Calculated properties

Formula & Space group & System & Theory & Cell volume per atom [Å³ per atom] \\
\hline
VMo$_8$ & I4/mmm & biaxially strained by +2.4% in the (001) plane & LDA & 15 \\
Hf2InC MAX phase & P63/mmc & -2% uniaxial strain along [1-100] & r²SCAN & 17 \\
C18H12N2Se2 & P-1 & at 4 GPa & r²SCAN+D3(BJ) & 9 \\
Al$_4$N$_2$PAs & R3m & biaxially strained by +3.6% in the (11-20) plane & r²SCAN & 16 \\